Compound & System & Method & Remark & (-1/-2) charge transition level above the VBM of 4H-SiC [eV] \\
\hline
near-interface Ti_Si in SiO$_2$/4H-SiC (polar faces) & in 4H-SiC at a depth of 1.3 Å from its C-face (000$\bar{1}$) interface with SiO$_2$ (no. 2), 4 C in the site's first shell & HISS & one site in one model; a metastable level in HSE06; includes a wider rearrangement of the stack; its depth differs with its charge & 3.03 \\